First-principles data

Mn₃₁SbO₃₂ in Cm, No. 8 by r²SCAN+U => calculated bandgap energy 0.0 eV
OsRe₂I₉ in P2₁/m, No. 11 by DFT-HSE06 => calculated bandgap energy 1.1 eV
CsPd14AgBS2 in P3 by DFT-r2SCAN => calculated bandgap energy 0.0 eV
C40 TaGe2 in P6422 by DFT-r2SCAN => calculated bandgap energy 0.0 eV; vs measured: band gap 0 eV (C40, a metal, no gap)
CsBiO2 in C2/c by DFT-HSE06 => calculated bandgap energy 3.4 eV
MgAl₂Si₂C₄ in P2₁/c, No. 14 by HSEsol => calculated bandgap energy 3.1 eV
Sc₈(CN₂)₃N₆ in P3̄1m, No. 162 by HSEsol => calculated bandgap energy 3.0 eV
PdHf18Sn5O48 in C2 by DFT-HSE06 => calculated bandgap energy 3.5 eV